the Σ9 (221) twin boundary in B20 CoSi was studied in LDA + Landauer transport (remark: the same calculation in r2SCAN missed its lab check on pure metals' clean boundaries; sensitive to the cell, as the crystal has few channels; its magnetic state is unsure), where its specific resistance of one spin channel alone (spin up) equals 50.8 fΩ m² and its specific resistance of one spin channel alone (spin down) equals 50.8 fΩ m². Within LDA + Landauer transport, Mn at the Σ7 (321)[-111] symmetric tilt grain boundary in bcc Mo (substituting for Mo, 1.08 solute atoms per nm²) (remark: the same calculation in r2SCAN missed its lab check on pure metals' clean boundaries; the functionals differ widely on the added resistance; what a magnetic solute adds depends strongly on the functional; the functionals differ on the solute's moment; may not be converged; its magnetic state is unsure) is found to have a specific resistance of one spin channel alone (spin up) of 1.46 fΩ m² and a specific resistance of one spin channel alone (spin down) of 1.46 fΩ m². Within LDA + Landauer transport, the Mn-decorated Σ9 [1-10] (221) symmetrical tilt GB in CsCl-type NiAl (Mn on Ni sites) (1.35 at/nm² of solute) (remark: the same calculation in r2SCAN missed its lab check on pure metals' clean boundaries; a lower structure may exist; what a magnetic solute adds depends strongly on the functional; may not be converged) is found to have a specific resistance of one spin channel alone (spin up) of 1.98 fΩ m² and a specific resistance of one spin channel alone (spin down) of 2.25 fΩ m².